{"compound": "3C-SiC", "space_group": "F-43m", "system": "Ga on Si's site, 3C polytype, charge 0, spin 1/2, about C3v symmetry, nucleus: C with 4 Si at 1.88 to 1.89 Å, 6.31 Å from the atom with the most spin, mean of 3 alike", "method": "r2SCAN on HSE06 geometries", "remark": "in a test radical the isotropic part was over 25% off the all-electron value", "¹³C isotropic hyperfine parameter a_iso [MHz]": 3.17, "¹³C anisotropic hyperfine parameter b (A∥ = a + 2b) [MHz]": 1.85}